Within PBEsol at r²SCAN's lattice, Mg incorporated on the Al sublattice neighboring Si incorporated on the Al sublattice in rhombohedral LaAlO3 (R-3c, #167) (charge 0, C1 symmetry) is found to have an average distance between the defect Si atom and 2 neighboring O atoms of 1.781 Å. An O atom (bonded to 3 In at 2.02 to 2.19 Å) in a-In–Ga–Zn–O with cation ratio In:Ga:Zn = 10:1:1 (defect-free, quenched sample 5) was studied in r2SCAN meta-GGA (remark: such values missed their lab check; a learned potential made the glass), where its electric quadrupole coupling constant C_Q of the O-17 nucleus equals 4.85 MHz and its electric-field-gradient (EFG) asymmetry η equals 0.40. interstitial O near the interface of SiO2 on the polar faces of Al0.25Ga0.75N (0.5 Å into the amorphous SiO2 from interface 2, the N face, (000-1), of Al0.25Ga0.75N against SiO2, bonded to 1 Ga + 1 Si at charge +2, bonded to 1 Ga + 1 Si at charge -2, Fermi level at the VBM of Al0.25Ga0.75N, against O2 molecules) was studied in r2SCAN meta-GGA (remark: one site in one model; its depth differs with its charge; not checked against measurements), where its formation energy of the defect with charge q = -1 equals 2.81 eV. Within DD-PBE0, a single F-for-O substitution in an amorphous oxide with cation composition In:Ga:Zn = 1:4:1 (at an O site originally bonded to Ga at 1.85 Å, Ga at 1.90 Å, Ga at 2.13 Å, Zn at 2.20 Å) (remark: a learned potential made the glass; not checked against measurements; one site in one model) is found to have a Fermi level, counted upwards from the conduction band minimum, at which the ion takes two electrons and parts into a neutral O vacancy and a distant ion (charge +1) of 0.02 eV. An ordered monolayer of the silanetriol C6H7F9O3Si (O-H* + R-Si(OH)3 → O-Si(OH)2R* + H2O, R = 1H,1H,2H,2H-perfluorohexyl) on hydroxylated α-Al2O3(0001), with 15.3 bridging OH per nm² (3.41 molecules per nm², 2 per cell) was studied in r²SCAN+rVV10 on rev-vdW-DF2 geometries (remark: not checked against measurements; the silanes aren't cross-linked), where its average reaction energy per adsorbate (uncoated surface and gas as reference, negative = favourable) equals -0.93 eV. Within binary-encounter-Bethe (BEB) theory on G0W0 levels//ωB97X-D3(BJ), gaseous HfCl2 (name: hafnium dichloride) (remark: not checked against measurements) is found to have an electron-impact ionization rate constant (Maxwellian EEDF, T_e = 2 eV) of 7.6e-16 m³/s, an electron-impact ionization rate constant (Maxwellian EEDF, T_e = 3 eV) of 4.6e-15 m³/s, an electron-impact ionization rate constant (Maxwellian EEDF, T_e = 5 eV) of 2.4e-14 m³/s and an electron-impact ionization rate constant (Maxwellian EEDF, T_e = 10 eV) of 1e-13 m³/s. Within DFT (PBEsol), Mn occupying Mo sites at a symmetric tilt boundary in C11b MoSi2 (boundary plane (112), tilt axis [1-10]) (1.22 solute atoms per nm²) (remark: not checked against measurements) is found to have a segregation energy at the most favourable site relative to the corresponding bulk MoSi2 site, negative if bound of -0.22 eV. Mg-Hf co-doped wurtzite AlN with 16.7% Mg and 16.7% Hf on the cation sites ((0001) film at +1% biaxial strain, one quasi-random Al32Mg8Hf8N48 cell, uniform polarization reversal through the layered hexagonal structure) was studied in DFT (PBEsol) (remark: the same calculation in r2SCAN+rVV10 missed its lab check; real films switch at far lower fields), where its intrinsic coercive field for forward switching, from the steepest slope of the energy path equals 17.1 MV/cm and its homogeneous-switching coercive field from the path's steepest slope, backward equals 16.6 MV/cm. Within r²SCAN-D4/SMD//B3LYP-D4, the aqueous cleavage of the Si-N bond of Si(SiH3)2(NH2)-NHSiH3 (a cluster model of silicon-rich nitride) by HF2⁻ (3 further explicit waters, etchant at 1 mol/L, associative path) (remark: this method missed its lab check; the change with temperature is unreliable; probably overstates the barrier, as another protonated group would leave first; ωB97M-V's Si-N barriers are far below those from measured etch rates) is found to have a log10(k_Eyring/s⁻¹) per bond at 80 °C with 1 mol/L etchant of 4.7. Within CCSD(T)//ωB97X-D3(BJ), the gas-phase ion-pair formation e⁻ + 4-MeOC6H4NH2 → C7H7O⁺ (SMILES COc1cc[c]cc1) + NH2⁻ + e⁻ (parent molecule: 4-methoxyaniline) (remark: not checked against measurements; a ground state's spin is unsure) is found to have a thermodynamic energy threshold E_thr at 0 K of 11.86 eV. Interstitial Pd in In3AlAs4 (P-43m) (an ordered alloy) was studied in HSE06 hybrid DFT (remark: a lower state may be missing; this method missed its lab check on levels), where its zero-phonon transition energy for electron capture by the q = +1 defect equals 0.88 eV, its E_rel (e⁻ capture at q = +1) equals 0.17 eV, its average phonon energy for electron capture in charge state +1 equals 23 meV, its classical electron capture barrier ΔE_b (initial charge +1) equals 0.72 eV, its emission peak energy for radiative electron capture in charge state +1 equals 0.71 eV and its free-to-bound emission linewidth at 300 K (electron capture in charge state +1) equals 0.23 eV. Within transition-state theory on PBEsol with r²SCAN+rVV10's prefactor, an isolated Si adatom on Al(110) (remark: the same calculation in r2SCAN+rVV10 missed its lab check on barriers; the prefactor is assumed, and may be tenfold off) is found to have an adatom-surface atom exchange rate per path at 25 °C of 0.035 s⁻¹, an adatom-surface atom exchange rate per path at 100 °C of 24 s⁻¹, an adatom-surface atom exchange rate per path at 250 °C of 40000 s⁻¹ and an adatom-surface atom exchange rate per path at 400 °C of 2.4e+06 s⁻¹. dissociation of adsorbed HCl into adsorbed Cl and H on Si-terminated PtSi(011) (lattice axes ordered b < a < c) precovered with 7.6 Pt per nm² (1.58 nm² cell) was studied in r²SCAN+rVV10//rev-vdW-DF2 (remark: the same calculation in rev-vdW-DF2 missed its lab check on clean surfaces' barriers; the layer has a lower arrangement that the search missed; the saddle has no imaginary mode on a rigid slab; it binds differently on the clean surface), where its TS energy shift, covered minus clean surface, gas-referenced equals -0.17 eV. Within DD-PBE0 on HSE06 geometries, Ni incorporated on the Sn sublattice in rutile SnO2 (P42/mnm, #136) (charge +1, spin 1/2, about C2v symmetry, nucleus: Sn with 6 O at 2.05 to 2.09 Å, 3.63 Å from the atom with the most spin, mean of 2 alike) is found to have a site spin magnetisation (Voronoi-cell integration) of -0.001 electrons. An O atom (in C9H21O3Ti; bonded to C and Ti, and to Hf of the surface) of the adsorbed product of the step O-H* + Ti(OiPr)4 → O-Ti(OiPr)3* + iPrOH on hydroxylated monoclinic HfO2(-111), with 2.3 terminal OH, 2.3 bridging OH and 2.3 H2O per nm² (coverage 0.76 per nm²) was studied in r²SCAN ΔSCF on r²SCAN+rVV10 geometries (remark: its lab check passed, but had no case like this; the product may have lower forms), where its O 1s binding energy (referenced to the vacuum level of the adsorbate-free surface, calibrated to one measured line) equals 535.85 eV, its O 1s binding energy shift relative to the substrate peak equals 1.12 eV, its initial-state component of the O 1s binding energy shift with respect to the substrate line equals 0.69 eV and its final-state component of the O 1s CLS (referenced to the substrate line) equals 0.43 eV. A surface O atom (bonded to O and 4 La; 2.3 Å below the adsorbate-free surface's top heavy atom) beside reacted XeF2 (split into Xe (on La) and 2 × F (on La)) on clean hexagonal La2O3(0001) (coverage 0.83 per nm²) was studied in PBEsol ΔSCF on r²SCAN+rVV10 geometries (remark: its lab check passed, but had no case like this; other products may be lower; a little less sure, as it converged slowly), where its O 1s binding energy (referenced to the vacuum level of the adsorbate-free surface, calibrated to one measured line) equals 536.30 eV. The reaction Ti-O + H2 → Ti-H + H-O of one molecule with one Ti-O bond in amorphous SrTiO3 network (at one 1.84 Å bond picked for a low product, with the attacked Ti bonded to 5 O, and the leaving O to 1 Ti and 4 Sr at angles of 89°, 95°, 105° and 159° to the bond) was studied in r²SCAN+rVV10 (remark: barely checked against measurements; a learned potential made the glass; other bonds change too; probably about 0.2 eV too low, to judge by coupled cluster on molecules; the search is unsure in glasses with a metal; reducing the cations instead may be far more favourable; includes the molecule's move from another atom, where it may react more easily; the attacked bond doesn't fully break), where its barrier height from the molecule's lowest-energy configuration adjacent to the bond equals 0.90 eV. La on B's site in zinc-blende BP (F-43m) (charge +1, 1 unpaired electron, La relaxed off the site) was studied in HSE06 (partly with r²SCAN force constants) + T-matrix (remark: not checked against measurements; leaves out scattering by the defect's spin or reorientation; rough, as its electronic state depends on the k-points), where its lowest-lying phonon scattering resonance frequency, phase-shift derived, sharp or broad equals 1.6 THz. Within PBE0-D3(BJ)/SMD//B3LYP-D4, Ti-N scission by HF2⁻ at an oxidized Ti nitride surface (aqueous, cluster model Ti(OH)3-NHTi(OH)3) (3 further explicit waters, etchant at 1 mol/L, a path on which the metal first binds the new group) (remark: this method missed its lab check; includes the metal's uptake of water; the metal may hold too few waters; forms with a further bridge, which can be much lower, were left out) is found to have a ΔG_RC relative to isolated reactants (T = 25 °C) of -11.6 kJ/mol, a Gibbs free energy of the first transition state (Ti-F bond formation) relative to the separated reactants at 25 °C of 0.7 kJ/mol, a ΔG of the second intermediate vs. separated reactants (bond intact, new ligand other than H2O on the metal, 25 °C) of -63.8 kJ/mol and a relative Gibbs energy of TS3 (Ti-N scission, 25 °C, separated reactants = 0) of -53.5 kJ/mol. Within r²SCAN+rVV10, a surface O atom (bonded to H and Si, and to Fe of the adsorbate; level with the adsorbate-free surface's top heavy atom) beside the adsorbed product of the step O-Fe(C5H5)* + O3 → O-Fe(C5H5O3)* (earlier: FeCp2 binds at O-H and loses Cp as CpH) on (101) surface of α-cristobalite SiO2 with a single-silanol density of 4.9 nm⁻² (coverage 0.61 per nm²) (remark: the product may have lower forms) is found to have a bonded O–H distance of 0.97 Å, a bonded O–Si distance of 1.67 Å and a r(O_surf–Fe_ads) of 2.18 Å. the reaction N2H4* → NH2NH* + H* on Rh(211) precovered with 1.7 (EtCp) per nm² (1.78 nm² cell) was studied in r²SCAN+rVV10//rev-vdW-DF2 (remark: the same calculation in rev-vdW-DF2 missed its lab check on clean surfaces' barriers; the slab's lower magnetic state isn't used), where its forward barrier E_a,fwd, referenced to the adsorbed reactant equals 0.70 eV and its E_a,rev (from separately adsorbed products) equals 1.13 eV. W(NtBu)2(NMe2)2 adsorbed on hydroxylated wurtzite ZnO(0001), with 5.6 bridging OH per nm² (coverage 0.69 per nm², intact) was studied in r²SCAN+rVV10 (remark: the slab has an unscreened polarization field; a bond of the surface opens), where its Q_Bader(adsorbate), net equals -0.11 e and its E_vac(after adsorption) − E_vac(before adsorption) equals 0.72 eV. Within HSE06 hybrid DFT, N incorporated on the O sublattice in bixbyite In2O3 (net spin 0 μB at charge +1 and 1 μB at charge 0) (remark: one charge is never the lowest (negative U)) is found to have a total mass-weighted distortion ΔQ (+1/0) of 5.76 amu^½ Å and a largest atom displacement on changing charge state, +1/0 of 0.80 Å. Within r2SCAN meta-GGA, an isolated 2.95 nm thick (110) slab of tetragonal TiAl (P4/mmm, #123) (indices of the four-atom cell, 21 atomic layers, both faces Al-terminated) (remark: not checked against measurements; magnetic here, unlike the bulk, perhaps spuriously) is found to have an excess energy with respect to bulk at 0 K with metallic aluminum as the reference for surplus atoms of 0.089 eV per atom and a 0 K surface excess energy per nominal area with a metallic Al reservoir for off-stoichiometric atoms of 1.32 J/m^2. Within optB86b-vdW on r²SCAN geometries, vacancy-mediated migration of K in trigonal Ni2Al3 (P-3m1, #164) (on Ni's site, paired with a vacancy of Ni) (remark: the same calculation in r2SCAN missed its lab check; an upper bound) is found to have an activation energy of diffusion at a fixed vacancy concentration of 0.53 eV. Within rev-vdW-DF2, SiCl4 on IrSi(011) (axes b < a < c), Si termination, precovered with 7.6 Si per nm² (1.57 nm² cell) is found to have an adsorbate net charge from Bader charge analysis of -0.04 e, a change in work function due to adsorption of -0.09 eV and a highest harmonic vibrational frequency of the adsorbate of 593 cm⁻¹. polar orthorhombic (Pca21) ZrO2 with Sc on 3.12% of the cation sites and H on 1.56% of the anion sites (stress-free, one quasi-random Zr31ScO63H cell, uniform polarization reversal with oxygen crossing the cation planes, through Pbcm) was studied in r²SCAN+rVV10, where its mean displacement of the anion sublattice relative to the cation sublattice equals 0.701 Å and its path-averaged effective charge of an anion equals -1.99 e. Vacancies created by randomly removing Al atoms in cubic Ni3Al (Pm-3m, #221) (2.9 per 100 lattice sites, or 12% of the Al sites, begun with parallel moments) was studied in DFT (PBEsol) (remark: any ferromagnetism of this host is weak, and may not be real), where its average magnitude of the atomic magnetic moments equals 0.23 μB and its max. abs. site magnetic moment equals 0.60 μB. Within LC-ωPBE-D3(BJ)/SMD//B3LYP-D4, the aqueous cleavage of the Si-Si bond of SiF3-SiH2PH2 (a cluster model of phosphorus-doped silicon) by HF (3 further explicit waters, etchant at 1 mol/L, associative path) (remark: this method missed its lab check; the change with temperature is unreliable) is found to have a log10(k_Eyring/s⁻¹) per bond at 80 °C with 1 mol/L etchant of -6.5. An H atom (neighbours Zn at 1.64 Å (which has 3 O), In at 1.89 Å (4 O), In at 2.45 Å (4 O); nearest O at 2.66 and 2.93 Å) at an O vacancy holding one H (charge +1; as H on metal; the missing O was bonded to 2 In and 1 Zn; nearest metals Zn at 1.8 Å, In at 2.0 Å, In at 2.3 Å, In at 3.2 Å and Zn at 3.5 Å) in amorphous InZnO_x (In/Zn = 1/2) was studied in LAK on r²SCAN geometries (remark: such values missed their lab check, which had only other elements; a learned potential made the glass), where its ²H NMR quadrupolar coupling parameter C_Q equals 0.053 MHz and its electric-field-gradient (EFG) asymmetry η equals 0.79. Interstitial B paired with interstitial N in hexagonal Ru (P63/mmc, #194) (96-site supercell, 3.53 Å apart, sharing 1 host neighbour, B beside 6 Ru, N beside 6 Ru) was studied in PBEsol on rescaled r²SCAN geometries (remark: not checked against measurements; may not be converged with the cell's size), where its binding energy of the complex (positive if association is favoured) equals -0.086 eV. Within r²SCAN+rVV10, the etch step (*Ge)3GeCl + HF(g) → (*Ge)2GeClF + *GeH (HF breaking the Ge-Ge back bond) on Ge(111), with one H on each top Ge atom (1.25 nm² cell) (remark: this method missed its lab check on barriers) is found to have a forward activation barrier starting from the adsorbed reactant of 2.15 eV, an E_TS − E_separated reactants of 1.85 eV and an E_a,rev of 1.35 eV.